Computed values

[DFT (r2SCAN)] Bi1 O4 Ru1 (space group Pna21): V/N = 12.7 Å^3/atom